When a free-standing 2D crystal of Hf2Ti2S4TeSe3 (uniaxially strained by -0.75% along a shortest lattice vector) is calculated with DFT (r2SCAN) (remark: doubtful), the valence band maximum below the vacuum level is 5.59 eV.
When a free-standing 2D crystal of V2O5 (vanadium pentoxide) (uniaxial strain of +3% parallel to the shortest primitive vector, no Poisson relaxation) is calculated with DFT (r2SCAN), the valence band maximum below the vacuum level is 9.06 eV.